At the DFT-HSE06 level, a Ba-on-K substitution in K₂Ag₂TiSe₄ in C222, No. 21 (on 1 of 8 sublattice sites) shows a computed widest gap near the Fermi level of 1.366 eV, a computed gap between filled and empty levels of 0.419 eV, a net spin moment of the cell of 1 μB and a largest spin moment on one atom of 0.423 μB.

According to MACE-MPA-0 (machine-learned potential), Hf5TeSe7 in Cm has a volume of 24.3 Å³ per atom.